compound; method; remark; result
P-3m1 CaCd2P2(10-11) on P21/m TiS3(001); r²SCAN+rVV10; -; "work of separation per unit area 0.46 J/m²; shortest distance across the interface 2.75 angstrom; interface dipole barrier -0.79 eV"
rock-salt NdTe(100)/cubic ZnS(110); r²SCAN+rVV10; this method failed a lab check: work of separation; work of separation per unit area 0.60 J/m²
hexagonal Al5C3N(0001)/hexagonal WS2(0001); r²SCAN+rVV10; -; "work of separation per unit area 0.67 J/m²; shortest distance across the interface 2.65 angstrom; interface dipole barrier -0.72 eV"
Pnma Co2Si(100) on I-42d AgGaTe2(110); r²SCAN+rVV10; this method failed a lab check: work of separation; work of separation per unit area 2.24 J/m²
CsCl-type PrHg(110)/rhombohedral NiS(02-21); r²SCAN+rVV10; -; "work of separation per unit area 2.52 J/m²; shortest distance across the interface 2.60 angstrom; Φ(film) − Φ(substrate) -2.02 eV"
rhombohedral PdCoO2(01-12)/trigonal BaSb2O6(11-20); r²SCAN+rVV10; this method failed a lab check: work of separation; work of separation per unit area 1.40 J/m²
MAX-phase Ti2GaN(0001)/monoclinic Pd7Se2(100); r²SCAN+rVV10; -; "work of separation per unit area 4.36 J/m²; shortest distance across the interface 2.52 angstrom; Φ(film) − Φ(substrate) -0.26 eV"
cubic TaN(100)/trigonal BaMg2As2(10-11); r²SCAN+rVV10; this method failed a lab check: work of separation; work of separation per unit area 0.95 J/m²
Rh(001) on SrMoO4(001) (scheelite structure); r²SCAN+rVV10; this method failed a lab check: a work of adhesion's change between two substrates; "interface separation energy 1.06 J/m²; work of adhesion (limited to the metal's work of cohesion) 1.06 J/m²; equilibrium wetting angle θ_eq 131 degrees"
cubic Ge(111)/tetragonal BaS3(101); r²SCAN+rVV10; -; "work of separation per unit area 0.96 J/m²; shortest distance across the interface 2.17 angstrom; interface dipole barrier 0.56 eV"
orthorhombic Ni3B(001)/monoclinic TiO(201); r²SCAN+rVV10; -; "work of separation per unit area 3.79 J/m²; shortest distance across the interface 1.89 angstrom; Φ(film) − Φ(substrate) 2.08 eV"
orthorhombic RuGa2(111)/cubic La2O3(110); r²SCAN+rVV10; -; "work of separation per unit area 1.34 J/m²; shortest distance across the interface 1.91 angstrom; interface dipole barrier 3.09 eV"
Sn(100)/orthorhombic perovskite-structured LaGaO3(100); r²SCAN+rVV10; this method failed a lab check: a work of adhesion's change between two substrates; "interface separation energy 0.89 J/m²; work of adhesion (limited to the metal's work of cohesion) 0.89 J/m²"
Fm-3m HfN(100) on Pm-3m ScAl3(100); r²SCAN+rVV10; -; "work of separation per unit area 1.92 J/m²; shortest distance across the interface 2.32 angstrom; Φ(film) − Φ(substrate) -2.27 eV"
orthorhombic Sr2Ta2O7(010)/cubic InP(100); r²SCAN+rVV10; -; "work of separation per unit area 0.73 J/m²; shortest distance across the interface 2.26 angstrom; interface dipole barrier -0.34 eV"
rhombohedral NiS(10-11)/hexagonal Na3P(10-10); r²SCAN+rVV10; this method failed a lab check: work of separation; work of separation per unit area 1.04 J/m²